Ga1 In1 O4 Zn1 (P2/m), zinc–tungsten defect pair (Zn$_{Ga}$–W$_{In}$), Ga and Zn ordered in rows, charge 0, spin 1, on the In site with 6 O at a mean 2.19 Å, about Cs symmetry, nucleus: O with 1 Zn at 2.02 Å, 1 W at 2.03 Å and 2 In at 2.21 to 2.23 Å, 2.03 Å from the atom with the most spin, mean of 2 alike
functional: r2SCAN on HSE06 geometries
remark: sensitive to the k-mesh; in a test radical the isotropic part was over 25% off the all-electron value
isotropic ¹⁷O hyperfine coupling a: -6.07 MHz
axial ¹⁷O hyperfine coupling b (A∥ = a + 2b): -2.28 MHz

HfO$_2$($\bar{1}$11) (monoclinic, clean surface), ordered monolayer of the carboxylic acid C7H5F9O2 (R-COOH → RCOO* + H*, R = 1H,1H,2H,2H-perfluorohexyl, H* on a surface anion), grafting density 2.29 molecules/nm², 1 per simulation cell
functional: rev-vdW-DF2
remark: not checked against measurements
reaction energy per molecule (from the uncoated surface and the gas, negative if favourable): -2.96 eV
reaction energy per area (from the uncoated surface and the gas, negative if favourable): -6.8 eV/nm²

TiBr$_4$ on CH$_3$CH(CH$_2$)CH$_3$-covered, Al-terminated Al$_3$Ti(110) (CH$_3$CH(CH$_2$)CH$_3$ coverage 3.6 nm⁻²), slab area 1.4 × 10⁻¹⁴ cm² per cell
functional: optB88-vdW//rev-vdW-DF2
remark: the same calculation in rev-vdW-DF2 missed its lab check on clean surfaces; the program warned about an electronic state; an adsorbed state may be short-lived; it binds differently on the clean surface
change in adsorption energy from the clean surface (positive if weaker): 1.40 eV

C1 N4 Si2 (Aea2), yttrium dopant on a carbon site
functional: HSE06
remark: the host's gap may be too narrow; not checked against measurements
transition level above valence band (0/-1): 2.53 eV
transition level below conduction band (0/-1): 3.25 eV

Si diffusion along the coincidence interface of Cu(111) with Si-terminated 3C-SiC(111), near-coincidence 13:9 cell, rotated through 13.9°, SiC layer under -1.4% and -1.4% in-plane strain
functional: r2SCAN
remark: this method missed its lab check; an idealized interface
segregation energy from its most stable site in bulk Cu (negative if bound): -0.34 eV

clean RuAl(110), Pt atom (bonded to 4 C, and to 2 Ru and Al of the surface) of intact adsorbed Pt(MeCp)Me3, at a coverage of 1.00/nm²
functional: r2SCAN ΔSCF on r2SCAN+rVV10 geometries
remark: its lab check passed, but had no case like this; partly dissociated, with a bond stretched by over 18%; its calibration, in a metal, may not carry over; at best metastable, as a reacted form is lower; less sure for a transition metal in a compound
core-level Pt 4f7/2 binding energy (from the Fermi level, calibrated to one measured line): 72.42 eV

OH adsorbed on TiN(111), with a full layer of F in the places of the next N, coverage 1.08 per nm², reacted: split into O (on Ti) and HF (with F from the surface, unbound), 1 O-H bond opened
functional: r2SCAN+rVV10
remark: not checked against measurements; an idealized termination; other products may be lower
reactive adsorption energy from the gas (negative if exothermic): -3.78 eV

single H2O inserted into amorphous In-Ga-Zn oxide (1:4:1 cation ratio) as an intact molecule or an OH pair, at a site beside a void where it rests at charge 0 as two hydroxyls, with O bonded to Zn at 2.01 Å, Zn at 2.08 Å, In at 2.17 Å, and O bonded to Ga at 1.98 Å, Ga at 1.98 Å, Fermi level at the conduction band minimum, against water vapour
functional: HSE06 (relaxed in HSE06)
remark: a learned potential made the glass; not checked against measurements, and a related check on crystals missed; without dispersion; one site in one model
formation energy (charge 0): -0.14 eV

La,W-codoped polar orthorhombic Hf$_{0.5}$Zr$_{0.5}$O$_2$ (Pca2₁) with 6.25% La and 3.12% W on the cation sites, stress-free, Zr$_{15}$Hf$_{14}$La$_2$WO$_{64}$ SQS supercell, one configuration
functional: r2SCAN+rVV10
mean Born effective charge of La: 4.35 e
mean Born effective charge of Hf: 5.27 e
mean Born effective charge of Zr: 5.35 e
mean Born effective charge of W: 6.61 e
mean Born effective charge of O: -2.65 e

PtAl2 (Fm-3m), Y migration by the vacancy mechanism, on Al's site, paired with a vacancy of Al
functional: PBEsol on r2SCAN geometries
remark: the same calculation in r2SCAN missed its lab check; may not be converged with the cell's size
activation energy of diffusion at a fixed vacancy concentration: 0.37 eV

Ga-Zn-O in the amorphous phase (Ga:Zn at. ratio 1:5), Zn atom (neighbours O at 1.93, 1.95 and 1.97 Å; H at 1.69 Å; nearest metal Zn at 2.63 Å; 1.69 Å from the defect) at interstitial H (charge -1; as H on metal; nearest metals Zn at 1.7 Å, Zn at 2.0 Å, Zn at 2.4 Å, Zn at 2.5 Å and Zn at 2.9 Å)
functional: r2SCAN ΔSCF
remark: not checked against measurements; a learned potential made the glass; usually not the lowest form at this charge; without the cell's charged background, about 0.2 eV higher per unit of positive charge
core-level Zn 2p binding-energy shift (relative to its element's mean in the defect-free film): -0.17 eV

amorphous In-Zn oxide (In:Zn = 1:1), O atom (bonded to 1 In and 3 Zn; 3.23 Å from the defect) at an O vacancy with one H 2.3 Å away (charge -1; as H on metal; the missing O was bonded to 1 In and 3 Zn; the metals nearest to the vacant site are In at 1.9 Å, Zn at 2.0 Å, Zn at 2.2 Å, Zn at 2.2 Å and In at 3.0 Å)
functional: r2SCAN
remark: not checked against measurements; a learned potential made the glass; it may ionize in a larger cell; metals trap two of the electrons, and in HSE06 such forms are almost never as stable as charge +1; without the cell's charged background, about 0.2 eV higher per unit of positive charge; with the core hole its sign may differ
initial-state O 1s binding-energy shift (relative to its element's mean in the defect-free film): 0.15 eV
initial-state O 1s binding-energy shift (relative to the same atom without the defect): -0.03 eV

InAs (F-43m) at a substitutional Sn doping level of 5.6×10²⁰ cm⁻³ (As-site dopant fraction x = 3.12%), ordered neutral dopants, r2SCAN+rVV10 lattice parameters of the pristine host, spin-orbit coupling neglected
functional: HSE06 on r2SCAN geometries
remark: not checked against measurements
spectral weight kept by the unfolded band (at the Fermi surface): 64 %
share of the band on Sn (at the Fermi surface): 15 %
share of the band on the replaced atom before doping (at the Fermi surface): 2.3 %

ordered Mg$_{0.75}$Cd$_{0.25}$Te (P$\bar{4}$3m), palladium interstitial, ordered alloy, at the chemical-potential limit that minimizes the defect formation energy, μ_Pd = -0.35 eV referenced to the element
functional: r2SCAN+rVV10 with HSE06 band edges
remark: a lower state may be missing; an unsure finite-size correction; not checked against measurements
formation energy with Fermi level at valence band top (charge +3): 1.07 eV

single N atom on a freestanding 1H-WS$_2$ monolayer with one S vacancy in the top surface
functional: r2SCAN+rVV10
remark: barely checked against measurements
binding energy (at its deepest site, against the free atom, positive if bound): 6.17 eV
energy relative to ½ N2 (at its deepest site): -1.39 eV
energy relative to an adatom on the pristine sheet (at its deepest site): -5.26 eV

SiGe:Be (F-43m, [Be] = 1.5×10²¹ cm⁻³, 6.25% of the Ge sublattice), ordered alloy, neutral dopants in a periodic supercell, undoped r2SCAN lattice parameters, without SOC
functional: HSE06 on r2SCAN geometries
remark: this method missed its lab check
optical effective mass (undoped host with as many holes in rigid bands): 0.388 m_e
unscreened plasma energy (undoped host with as many holes in rigid bands): 3.23 eV

bare Ge(100), with buckled dimers (p(2×2)), band of the symmetric Hf-N stretch of N bonded to two C and Hf (mixed with the rock of CH3 bonded to N; symmetric N-C stretch of CH3 bonded to N; one mode per cell) at the reacting site after the step Hf(NMe2)4 → Hf(NMe2)3* + NMe2*, 1.3 nm² cell
functional: r2SCAN+rVV10
remark: the product may have lower forms
harmonic wavenumber: 554 cm-1
harmonic wavenumber with D in place of H: 500 cm-1

reorganized form of the bare monoclinic ZrO$_2$ (001) facet after HF adsorption to a coverage of 0.9 nm⁻², periodic surface cell, 1.07 nm² in area
functional: r2SCAN+rVV10
number of broken back bonds in the cell: 0

hydroxylated β-Ga$_2$O$_3$(010) surface with 5.8 terminal and 5.8 bridging OH groups per nm², surface O atom (bonded to 2 Ga, and to Al of the adsorbate; 1.8 Å below the adsorbate-free surface's top heavy atom) beside the adsorbed product of the step O-H* + AlCl3 → O-AlCl2* + HCl, at a coverage of 0.73/nm²
functional: r2SCAN ΔSCF on r2SCAN+rVV10 geometries
remark: its lab check passed, but had no case like this; the product may have lower forms
core-level O 1s binding energy (from the vacuum level of the adsorbate-free surface, calibrated to one measured line): 535.74 eV
core-level O 1s binding-energy shift (relative to the substrate's own line): 0.00 eV
initial-state part of the O 1s shift (relative to the substrate's own line): -0.36 eV
final-state (screening) part of the O 1s shift (relative to the substrate's own line): 0.36 eV

In-Ga-O in the amorphous phase (In:Ga at. ratio 1:5), O atom (bonded to 3 Ga; 3.48 Å from the defect) (the higher in coupling of 2 such) at an O vacancy (charge +2; the missing O was bonded to 3 Ga; nearest metals Ga at 2.2 Å, Ga at 2.6 Å, Ga at 2.9 Å, Ga at 3.1 Å and Ga at 3.1 Å)
functional: r2SCAN
remark: such values missed their lab check; a learned potential made the glass
quadrupole coupling C_Q of ¹⁷O: 6.44 MHz
field-gradient asymmetry η: 0.53

Sc-substituted C54-TiSi$_2$(131) (one Ti site, 4.6 Å below the Si/Ti-terminated surface), c > b > a cell setting
functional: BEEF-vdW on rescaled rev-vdW-DF2 geometries
remark: the same calculation in rev-vdW-DF2 missed its lab check on pure metals
substitution energy (Sc taken from solid Sc, Ti returned to solid Ti): 0.74 eV

bare 4H-SiC(11$\bar{2}$0), surface Si atom (bonded to H and 3 C; level with the adsorbate-free surface's top heavy atom) beside reacted SiH4 (split into SiH3 (on C) and H (on Si)), at a coverage of 0.93/nm²
functional: r2SCAN on r2SCAN+rVV10 geometries
remark: other products may be lower
Bader charge of Si (ground state): 2.73 e
Bader charge of Si (with the core hole, counting its charge): 1.77 e

non-crystalline In–Ga–Zn oxide with [In]:[Ga]:[Zn] = 2:1:3, O atom (bonded to 2 In and 1 Ga; 3.24 Å from the defect) at an O vacancy with one H 3.6 Å away (charge -1; as H on metal; the missing O was bonded to 1 In, 2 Ga and 1 Zn; the metals nearest to the vacant site are Ga at 1.3 Å, In at 1.7 Å, Zn at 2.7 Å, Ga at 3.1 Å and Zn at 3.3 Å)
functional: r2SCAN
remark: such values missed their lab check; a learned potential made the glass; metals trap two of the electrons, and in HSE06 such forms are almost never as stable as charge +1
quadrupole coupling C_Q of ¹⁷O: 4.47 MHz
field-gradient asymmetry η: 0.48

Ca2 Cd1 Pt2 (Immm)
functional: PBEsol
lattice constant a: 4.4335 Å
lattice constant b: 5.795 Å
lattice constant c: 8.4614 Å

Si substituting for Ni at the coincidence interface of Si-terminated NiSi2(111) with N-terminated TiN(111), one antisite atom per 0.88 nm², matched at 7:12 surface cells, rotated by 10.9°, TiN strained by -2.8% and -2.8%
functional: PBEsol
remark: the same calculation in r2SCAN missed its lab check; an idealized interface, with no sites tried inside the TiN; the conductor would break within itself first; the fracture surfaces are metastable
Rice-Wang change in the work of separation per antisite atom (negative if embrittling) (antisite atom on the NiSi2 fracture surface): -1.35 eV

β-Si3N4(0001) with 6.0 OH and 6.0 NH per nm², band of the O-H stretch of OH bonded to Si (one mode per cell) at the reacting site after the step O-H* + HfCl4 → O-HfCl3* + HCl, 1.5 nm² cell
functional: r2SCAN+rVV10
remark: not checked against measurements; the product may have lower forms
infrared intensity (per cell, field normal to the surface): 37 km/mol

amorphous Nb2O5, reaction Nb-O + HF → Nb-F + H-O of one molecule with one Nb-O bond, at one 1.88 Å bond picked for a low product, with the attacked Nb bonded to 5 O, and the leaving O to 2 Nb at an angle of 99° to the bond
functional: r2SCAN on r2SCAN+rVV10 geometries
remark: the same calculation in r2SCAN+rVV10 missed its lab check on reaction energies; a learned potential made the glass; other bonds change too; the search is unsure in glasses with a metal; the molecule splits at another bond first; the attacked bond doesn't fully break
reaction energy (from the free gas and the empty glass, negative if favourable): -1.50 eV

loss of one H atom from adsorbed CH$_3$OH to the Mo(321) surface, leaving CH$_2$OH* and H*, at a fluorine precoverage of 10.8 atoms per nm², slab area 1.11 × 10⁻¹⁴ cm² per cell
functional: harmonic transition-state theory on optB88-vdW//rev-vdW-DF2
remark: the same calculation in rev-vdW-DF2 missed its lab check on clean surfaces' barriers
log10 of the forward rate constant in s⁻¹ (200 °C): 1.7
log10 of the forward rate constant in s⁻¹ (300 °C): 3.6
log10 of the forward rate constant in s⁻¹ (400 °C): 5.0
log10 of the backward rate constant in s⁻¹ (300 °C, per site at unit coverages): 8.8
log10 of the reaction probability per collision from the gas (300 °C, if the layer doesn't block it): -8.0

single-layer WSe$_2$ with an amorphous Al$_2$O$_3$ overlayer, O atom (bonded to 2 Al at 1.74 to 1.84 Å with an angle of 106°; 0.0 Å from the defect's centre; 1.4 Å into the amorphous Al2O3 from the interface) at an O dangling bond (backed by one Al) (charge -1; 1.4 Å into the amorphous Al2O3 from the interface) in a stack
functional: PBEsol ΔSCF on HSE06+D3(BJ) geometries
remark: atoms' shifts narrowly missed their lab check; one small model of the interface; includes a wider rearrangement of the stack; a bond of the stack has broken
core-level O 1s binding-energy shift (relative to the mean line inside the amorphous Al2O3 without the defect): -2.15 eV
initial-state part of the O 1s shift (relative to the mean line inside the amorphous Al2O3 without the defect): -1.67 eV
final-state (screening) part of the O 1s shift (relative to the mean line inside the amorphous Al2O3 without the defect): -0.48 eV

Si$_4$O$_5$N$_2$/Si(001) stack, Si atom (bonded to 1 N at 1.74 Å and 3 Si at 2.34 to 2.51 Å; bonded to the added N; 1.1 Å into the Si from the interface) at an O vacancy with added NH (charge 0; 0.2 Å into the amorphous Si4O5N2 from the interface) in a stack
functional: PBEsol ΔSCF on HSE06 geometries
remark: atoms' shifts narrowly missed their lab check; one small model of the interface; the frozen core made Si's shifts 12% too large in test molecules
core-level Si 2p binding-energy shift (relative to the mean line inside the Si without the defect): 0.54 eV
initial-state part of the Si 2p shift (relative to the mean line inside the Si without the defect): 0.31 eV
final-state (screening) part of the Si 2p shift (relative to the mean line inside the Si without the defect): 0.23 eV

added oxygen atom in amorphous Ni$_{50}$Zr$_{50}$, in one cell, at the highest saddle of the easiest endless path, with nearby atoms Ni 1.99, Zr 2.08, Zr 2.21, Zr 2.46, Zr 2.50 Å away, without zero-point energy
functional: RPBE on rescaled r2SCAN geometries
remark: not checked against measurements; a site's energy may be too low, if the glass itself settled; a most stable site has a host atom moved to another place, and a lower one may have been missed; for H in metallic glasses such barriers are mostly above the measured ones; a learned potential made the glass
activation energy of diffusion: 1.56 eV

Al3 Nb1 (I4/mmm), Ge solute, chemical-potential range limited by precipitation of the pure elements or by vacancies forming spontaneously, without other compounds as competing phases
functional: PBEsol on r2SCAN geometries
remark: the same calculation in r2SCAN missed its lab check
equilibrium activation energy of diffusion by Al vacancies, from its most stable site (Nb-rich): 2.41 eV
equilibrium activation energy of diffusion by Al vacancies, from its most stable site (Al-rich): 2.98 eV